Calculated properties

ordered Ga0.5Al0.5As (Cm) (-1.6% strain applied along the [100] axis) was studied in MACE-MPA-0+D3(BJ) (machine-learned potential), where its volume equals 23 Å³/atom.